First-principles data

At the r2SCAN meta-GGA level, the (10-10) SrMgAu2Ga2 surface (P-3m1, trigonal) (3.9-Å-thick slab) (remark: doubtful) shows a density of states N(E) averaged over approximately E_F ± 0.2 eV of 0.601 states/eV per atom.
At the r2SCAN meta-GGA level, Pb substituting for In (site 3 of 4) in In4NP2As (P1) (1 in 16) shows a length of lattice vector a of 4.093 angstrom, a cell length b of 7.029 angstrom, a cell parameter along the c axis of 7.031 angstrom, an average of the 4 shortest interatomic distances from the doping site of 2.665 angstrom and a relative change in volume per atom of 1.419 %.
At the mBEEF level, rhombohedral KNbO3 (R3m, rhombohedral) shows a calculated energy band gap of 3.31 eV.
At the PBEsol+DMFT level, face-centered cubic Pd shows a maximum long-time d-shell magnetic moment in the paramagnetic phase of 0.134 μB, a maximum short-time (τ = 0) d-shell moment of 0.735 μB and a mass enhancement m*/m of 1.293.
According to rev-vdW-DF2, the (010) Sc3RhGaAl2Sn2 surface (Amm2, orthorhombic) (6.0-Å-thick slab) (remark: doubtful: it includes the strain energy of another functional's geometry) has a surface energy γ of 1.13 J/m².
According to HSE06 hybrid DFT, the (110) NiAu3 surface (P4/mmm, tetragonal) (8.2-Å-thick slab) has a work function Φ of 5.07 eV.
At the OFR2 level, the (100) La2PtGa surface (P2_1/m, monoclinic) (17.1-Å-thick slab) shows a density of states N(E) averaged over approximately E_F ± 0.2 eV of 0.975 states/eV per atom.
According to r2SCAN meta-GGA, the point defect Sn_Ga (site 1 of 2) in Sc3GaO6 (R-3, rhombohedral) (site fraction 1/4) has a length of lattice vector a of 8.797 angstrom, a cell parameter along the c axis of 10.41 angstrom, an average of the 6 shortest interatomic distances from the doping site of 2.037 angstrom and a relative change in volume per atom of 2.326 %.
At the DFT (PBEsol) level, a neutral In-on-Ga antisite (site 4 of 4) in In2Ga2P3As (P1) (32-atom cell, from the pure elements) shows a formation energy of 0.37 eV.
At the DFT-LDA level, the (110) MgIr4 surface (I4/m, tetragonal) (8.6-Å-thick slab) shows a density of states N(E) averaged over approximately E_F ± 0.2 eV of 1.034 states/eV per atom.
At the DFT (PBEsol) level, BaPt2Au3 (P6/mmm, hexagonal) shows a bulk elastic modulus of 130 GPa.
According to r2SCAN meta-GGA, the point defect Vac_Sr^{0} (4-fold site) in Sr5Au2Ga (Fmmm, orthorhombic) (supercell of 32 atoms) has an average outward displacement of the defect's nearest neighbors of 0.170 angstrom and a greatest distance moved by any host atom of 0.241 angstrom.